First-principles data

DFT-PBEsol gives the band of the bend of OH bonded to Si (mixed with the rock of CH3 bonded to Si; the lower in wavenumber of 2 such; one mode per cell) at the reacting site after the step O-H* + SiMe3(NMe2) → O-SiMe3* + HNMe2 on (0001) surface of α-quartz SiO$_2$ bearing 9.7 geminal silanols per nm² (cell area 1.4 nm²) (remark: not checked against measurements; the product may have lower forms; rough, from few k-points) an I$_{IR}$ per cell (in-plane, x + y) of 220 km/mol.